NiCo$_{4}$Fe$_{3}$ (#38); revPBE; average DOS within approximately ±0.2 eV of the Fermi level 0.913 states/eV per atom; spin polarization near the Fermi level -62.06 %; largest single-site spin moment (m$_{max}$) 2.543 μB